NiFe (C2/c) | MACE-MPA-0 (machine-learned potential) | relative energy E<sub>rel</sub> (reference: Pmmn ordering): -4.194 meV per atom